Computed values

Formula & Case & Functional & Remark & Bond length d(F-Cl) [Å] & Height h above the top non-H atom of the adsorbate-free slab [Å] \\
\hline
bare hexagonal La₂O₃(0001) surface & F atom (in ClF; bonded to Cl) of reacted ClF3 (split into ClF (on La) and 2 × F (on La)), θ = 0.83 nm⁻² & r2SCAN+rVV10 & other products may be lower & 1.70 & 2.5 \\
hydroxylated monoclinic HfO2(001), with 7.6 bridging OH per nm² & F atom (in ClF2; bonded to Cl) of reacted ClF3 (split into ClF2 (on Hf and O) and F (on Hf)), coverage 0.95 per nm² & r2SCAN+rVV10 & other products may be lower & 1.68 & 1.9 \\